DFT results

compound, case, functional, remark, result
an O vacancy near the interface of Hf0.5Zr0.5O2/SiO2 on Si(001), "1.1 Å into the amorphous Hf0.5Zr0.5O2 from interface 2, the first interface of SiO2 with Hf0.5Zr0.5O2, at a site bonded to 1 Hf + 2 Zr", HSE06 hybrid DFT, one site in one model; this method missed its lab check, "isotropic part of the 177Hf hyperfine tensor at the atom with the largest spin, charge state +1 135.1 MHz"
O vacancy with added NH near the interface of amorphous HfO2 on amorphous SiO2, "d_int = 0.3 Å (in a-HfO2, from interface #1)", HSE06 hybrid DFT, one site in one model; this method missed its lab check, "isotropic part of the 177Hf hyperfine tensor at the atom with the largest spin, charge state -1 21.8 MHz"
O vacancy near the interface of HfO2/SiO2 on the Si(001) substrate, "second SiO2/HfO2 interface (3), 0.8 Å into the amorphous SiO2, mixed site with 2 Hf and 1 Si bonds", HSE06 hybrid DFT, one site in one model; this method missed its lab check, "isotropic part of the 177Hf hyperfine tensor at the atom with the largest spin, charge state +1 323.2 MHz"